Calculated properties

Q: What does r2SCAN+rVV10//rev-vdW-DF2 give for the reaction RuF3* → RuF2* + F* on Al/Ru-terminated RuAl(110) (remark: the same calculation in rev-vdW-DF2 missed its lab check; the energy of spin polarization is rev-vdW-DF2's; the slab's lower magnetic state isn't used; further bonds break past the saddle)?
A: The reaction barrier measured from the adsorbed reactant is 0.65 eV.

Task: estimate the r²SCAN result for F interstitial migration in Pd in Fm-3m (remark: not checked against measurements; run without spin, though r2SCAN would give the crystal moments).
Answer: migration energy for three-dimensional diffusion excluding zero-point energy 0.25 eV and zero-point-corrected energy barrier to three-dimensional migration 0.23 eV

Q: What does LAK on r2SCAN geometries give for an H atom (neighbours Zn at 1.73 Å (which has 3 O), In at 1.98 Å (5 O); nearest O at 2.72 and 2.83 Å) at an O vacancy holding one H (charge 0; as H on metal; the missing O was bonded to 2 In and 2 Zn; nearest metals Zn at 1.9 Å, In at 2.3 Å, In at 2.3 Å, Zn at 2.5 Å and Zn at 3.1 Å) in a-In–Ga–Zn–O with cation ratio In:Ga:Zn = 3:1:1 (remark: a learned potential made the glass; it may ionize in a larger cell; this form is never the stable one in HSE06)?
A: The s-orbital spin population in the atom's PAW sphere is 0.020 electrons.

Task: estimate the LAK on r2SCAN geometries result for a Ga atom (bonded to 4 O; 3.76 Å from the defect) at interstitial H (charge +1; as a hydroxyl; nearest metals Ga at 2.3 Å, Ga at 2.4 Å, Ga at 2.6 Å, Zn at 2.6 Å and Zn at 3.0 Å) in amorphous Ga-Zn-O with Ga:Zn = 2:1 (remark: such values missed their lab check; a learned potential made the glass).
Answer: NQCC C_Q for Ga-71 17.5 MHz

Q: What does PBE0-D3(BJ) on r2SCAN+rVV10 geometries give for the reaction Si-O + HCl → Si-Cl + H-O of one molecule with one Si-O bond in amorphous SiO2 of low density (at one 1.64 Å bond picked for a low product, with the attacked Si bonded to 4 O, and the leaving O to 2 Si at an angle of 134° to the bond) (remark: barely checked against measurements; the glass is a bond-switching model; probably about 0.2 eV too low, to judge by coupled cluster on molecules)?
A: The energy of the activated complex relative to the free gas and the bare glass is 0.91 eV and the ΔE‡ relative to the molecule's lowest minimum beside the bond is 1.22 eV.

Q: What does RPBE//rev-vdW-DF2 give for the reaction SiClI* → SiCl* + I* on Ni/Si-terminated NiSi(010) (axes b < a < c) (remark: not checked against measurements)?
A: The energy change of the surface reaction, each species adsorbed on its own is -0.36 eV.

Q: What does r²SCAN give for cleavage through a sheet of Fe on Al sites in the (10-10) plane of AlN in P63mc (wurtzite structure, 1.62 Fe per nm² or 1 per 4 primitive cells of the plane, neutral cell, cut between atomic planes 1.79 Å apart, with Al and N outermost on both sides) (remark: not checked against measurements)?
A: The W_sep(with Fe) − W_sep(pure) per Fe atom for rigid cleavage is -0.89 eV, the maximum traction under rigid separation is 43.1 GPa and the change in peak cohesive stress (σ_max − σ_max,pure)/σ_max,pure is -3.2 %.

Task: estimate the r2SCAN+rVV10 result for one H2O molecule in amorphous-phase Hf2Si2O5N2 (most favorable site in one cell, center to nearest glass atom 2.15 Å before insertion, shortest contact after insertion 1.29 Å for H–O) (remark: not checked against measurements; a learned potential made the glass; for the intact gas, which may also react with the glass).
Answer: solution energy (relative to the free gas, negative if bound) -0.90 eV and ΔZPE of dissolution 0.09 eV

Q: What does r²SCAN give for a substrate-free layer, 1.79 nm thick, parallel to the (100) plane of TaC in Fm-3m (8-monolayer film, J ∥ [011], 300 K) (remark: not checked against measurements)?
A: The ballistic conductance per unit width at E − E_F = -0.2 eV is 22.0 G₀/nm, the ballistic conductance per unit width at E − E_F = -0.1 eV is 22.9 G₀/nm, the ballistic conductance per unit width at E − E_F = +0.1 eV is 25.2 G₀/nm and the ballistic conductance per unit width at E − E_F = +0.2 eV is 26.1 G₀/nm.

Q: What does DD-PBE0 on HSE06 geometries give for Sr_Hf-Nb_Hf in monoclinic HfO2 (charge -2, spin 1/2, about C1 symmetry, nucleus: Sr with 7 O at 2.29 to 2.47 Å, part of the defect, 3.31 Å from the atom with the most spin) (remark: the isotropic part lacks core polarization)?
A: The ⁸⁷Sr Fermi contact constant a is -0.12 MHz and the axial hyperfine constant b(⁸⁷Sr) (with A∥ = a + 2b) is -0.10 MHz.

Task: estimate the r²SCAN result for a Ga atom (bonded to 5 O; 2.69 Å from the defect) at an O vacancy holding one H (charge +1; as H on metal; the missing O was bonded to 3 In; nearest metals In at 2.1 Å, In at 2.2 Å, In at 2.6 Å, Ga at 2.7 Å and Ga at 3.2 Å) in amorphous In-Ga-Zn oxide (In:Ga:Zn = 2:1:3) (remark: not checked against measurements; a learned potential made the glass; without the cell's charged background, about 0.2 eV higher per unit of positive charge; with the core hole its sign may differ).
Answer: Ga 1s BE shift (initial state only) vs. mean Ga BE of the defect-free film -0.08 eV and ΔE_B(Ga 1s, initial state) with respect to the same site in the defect-free cell 0.12 eV

Q: What does PBEsol on r2SCAN geometries give for Ir diffusion via vacancies in Nb4N3 in I4/mmm (replacing niobium, with a niobium-site vacancy as its partner) (remark: not checked against measurements; the host rearranges differently round the pair and the lone vacancy)?
A: The impurity–vacancy binding energy (positive if attractive) is 0.66 eV.